First-principles data

1. CrPd₁₄Te (space group P4/mmm), neutral Pd vacancy (site 2 of 5), 32-atom simulation cell: r²SCAN (remark: doubtful) total spin moment per cell 5.037 μB
2. Ba₂Ga₄In₃Sn (space group C222), Li replacing Ga (site 2 of 3), substitution level 1/12: MACE-MPA-0 (machine-learned potential) substitutional energy 0.03 eV
3. AuPtTi (space group I4mm), (110) slab, 11.8 Å thick: r2SCAN+SOC WF 4.82 eV
4. AuCaZn₃ (space group Cmcm), (110) slab, 10.2 Å thick: HSE06 WF 3.65 eV
5. PdGa4Al (space group I4/mcm): r²SCAN (remark: doubtful) electronic density of states near the Fermi level (within about 0.4 eV) 0.236 states/eV per atom
6. AlInPSb (space group R3m), (11-20) slab, 8.4 Å thick: PBEsol EA 4.09 eV
7. HfPt₇ (space group C2/m), neutral Hf vacancy, 32-atom simulation cell: PBEsol electronic density of states near the Fermi level (within about 0.4 eV) 0.916 states/eV per atom
8. InScZr (space group I4mm), (100) slab, 8.2 Å thick: r2SCAN+D3(BJ) electronic density of states near the Fermi level (within about 0.2 eV) 1.032 states/eV per atom
9. As₃Co₂Cu₂Lu₂P (space group C2): r²SCAN average distance from P to its 5 nearest neighbors 2.259 Å, average distance from As to its 5 nearest neighbors 2.389 Å
10. CoNi₅Rh₄ (space group C2/m), (110) slab, 10.5 Å thick: PET-OMat-S (machine-learned potential) surface formation energy 2.38 J/m²
11. N₅Ti₂V₂Zr (space group I4/mmm), (110) slab, 8.5 Å thick: TM (remark: doubtful: it includes the strain energy of another functional's geometry) surface formation energy 1.38 J/m²
12. RbInPo (space group Cmcm): r²SCAN electronic density of states near the Fermi level (within about 0.2 eV) 0.080 states/eV per atom
13. rock-salt HK, neutral Cu interstitial, H-rich limit, 32-atom supercell: LDA (remark: doubtful: it includes the strain energy of another functional's geometry) defect formation enthalpy ΔHf 1.54 eV
14. Ca₃Co₄Ga₂ (space group C2/m), (010) slab, 4.1 Å thick: r²SCAN (remark: doubtful) WF 2.52 eV
15. In₄LaPd₂Y (space group Amm2), (010) slab, 4.6 Å thick: r2SCAN+D3(BJ)-ATM WF 3.90 eV
16. Sc3Zn2In (space group P4/mmm): LDA (remark: doubtful: it includes the strain energy of another functional's geometry) formation enthalpy -0.44 eV per atom
17. Al₅AsGaP₅ (space group P1): PET-OMAD-S (machine-learned potential) longitudinal sound speed in the polycrystalline material 6.818 km/s, aggregate shear-wave velocity VS 3.793 km/s, Debye temperature (elastic) 457.4 K
18. In₃Se₂ (space group Fdd2), (100) slab, 12.1 Å thick: PBEsol ⟨dNN⟩ 2.730 Å, separation of the film's two opposite outermost atomic planes 12.31 Å, minimum nearest-neighbour distance 2.636 Å
19. AuBi₂Y (space group P4/nmm), (100) slab, 9.2 Å thick: r²SCAN WF 3.90 eV
20. SrNiCu2 (space group R-3m), (10-10) surface, 3.6 Å film: r²SCAN calculated bandgap energy 0.00 eV
21. CPRu₂Y (space group Cmcm), (100) slab, 3.7 Å thick: optB88-vdW calculated bandgap energy 0.00 eV
22. Pd₃Sc₂Sn₂ (space group R3m): PBEsol incompressibility 121 GPa
23. La₂PSb₂Sc₂ (space group I4/mmm), (100) slab, 4.8 Å thick: HSE06 (remark: doubtful: it includes the strain energy of another functional's geometry) surface formation energy 0.79 J/m²
24. Ti3WAl2C2 (space group P3m1), (11-20) surface, 7.5 Å film: r²SCAN calculated bandgap energy 0.00 eV
25. CoNi₂Si₃V₃ (space group P3m1): LDA electronic density of states near the Fermi level (within about 0.4 eV) 0.868 states/eV per atom
26. PbYbZn, (10-10) slab, t ≈ 8 Å, outermost Zn atoms replaced with Hg: HSE12 WF 4.47 eV
27. YInBi2 (space group P4/mmm), (110) surface, 5.9 Å film: r²SCAN ⟨dNN⟩ 3.198 Å, separation of the film's two opposite outermost atomic planes 3.345 Å, minimum nearest-neighbour distance 3.129 Å
28. VP4 (space group C2/m), (001) surface, 19.5 Å film: r2SCAN+rVV10 WF 5.42 eV
29. KCr5S8 (space group C2/m), neutral S vacancy (site 2 of 4), 28-atom cell: HSE06 (remark: not the ground state) calculated energy of the lowest unoccupied state relative to the highest occupied state 0.312 eV, total spin moment per cell 30 μB, largest atomic spin magnetic moment 3.135 μB
30. Co3Zn2Ge2, (0001) film, about 13 Å thick (on the ordered crystal's own axes), with Hg for the outermost Zn: PBEsol WF 4.52 eV
31. In4Ga3Sb7 (space group I-4m2), Zn substituting for Ga (site 2 of 2), 1 in 6: PET-MAD-S 1.6 (machine-learned potential) substitutional energy 0.32 eV
32. Ge₃Mg₂O₈ (space group C2/m): HSE12s electron effective mass 0.35 m_e